Simulation summary

HSE06 hybrid DFT run on Mo2Sc2C3 [P-1] finished: calculated energy band gap = 0.0 eV